DFT results

We ran AM05 on orthorhombic Al4NP2Sb (space group #46) (remark: doubtful: it includes the strain energy of another functional's geometry) and found that its energy relative to the Pm order with 46% unlike pairs is 10.21 meV/atom.
We ran HSE on monoclinic Zr2TiHfO2 (space group #6) (Pm order with 62% unlike pairs) (remark: doubtful: it includes the strain energy of another functional's geometry) and found that its energy relative to the Pm order with 46% unlike pairs is 4.573 meV/atom.